Simulation summary

* bare Cu(111) surface, reaction Hf(NMe2)4 → C8H23HfN4* + H* (by C-H scission; Hf(NMe2)4 = tetrakis(dimethylamido)hafnium) at a full inhibitor layer of methanethiol (bound by MeSH → CH3S* + ½ H2; 6.1 per nm²), cell footprint 1.48 nm², gas pressure set to 10 Pa: transition-state theory on rev-vdW-DF2//r²SCAN+rVV10 (remark: not checked against measurements; an unconfirmed saddle; other bonds change too; the inhibitors move aside, over an unknown barrier; with estimated vibrations) log10 of the reverse rate constant in s⁻¹ at 250 °C 3.0
* clean (10-10) facet of wurtzite-structure ZnO, top Zn atom (originally bonded to 3 O) carrying 2 Cl and 2 NH3 (the surface has 2 H on its O atoms), 1.34 nm^2 surface supercell: r²SCAN+rVV10 (remark: a state may be metastable) Bader charge of the Zn atom 1.24 e, Q_Bader(ligands, total) -1.13 e, displacement of the Zn atom away from the surface 2.29 angstrom, shortest bond length between the Zn atom and the surface 1.95 angstrom, number of surface bonds retained by the Zn atom 1
* diamond cubic elemental silicon (Fd-3m), pair made of aluminum on a lattice site and gold on a lattice site (AlSi–AuSi), net magnetization 2 μB (q = 0), 1 μB (q = -1): DD-r²SCAN (remark: the spin is unsure; such barriers missed their lab check, and real ones can be far lower) electron capture barrier from Marcus theory (initial charge state 0) 0.36 eV, activation barrier for capture of a hole at charge -1, Marcus model 0.38 eV
* β-Si3N4(0001) slab capped with 6.0 NH2/nm² and 6.0 NH/nm², etch step (*N)2(*NH)SiCl + HF(g) → (*N)2SiClF···*NH2 (HF adding across the Si-N back bond (to *NH)), supercell cross-section 1.50 nm²: RPBE//r²SCAN+rVV10 (remark: r2SCAN+rVV10 missed its lab check on barriers) reaction barrier measured from the adsorbed initial state 1.82 eV, barrier height relative to the separated reactants 1.40 eV, E_a (reverse) 0.61 eV